Calculated properties

WVGe2 [Pmm2, orthorhombic] by PET-OMAD-S (machine-learned potential) -> lowest optical phonon frequency at Γ (imaginary shown as negative) 106.1 cm-1
LaAlO3 [Imma] by DFT (PBEsol) (remark: doubtful) -> lowest optical phonon frequency at Γ (imaginary shown as negative) 46.01 cm-1
InBPAs [P3m1, trigonal] by DFT (LDA) -> lowest optical phonon frequency at Γ (imaginary shown as negative) 64.67 cm-1
Cd5S3Se2 [R3m], -1% biaxial strain in the (0001) plane by Stillinger-Weber (force field) -> lowest optical phonon frequency at Γ (imaginary shown as negative) 46.13 cm-1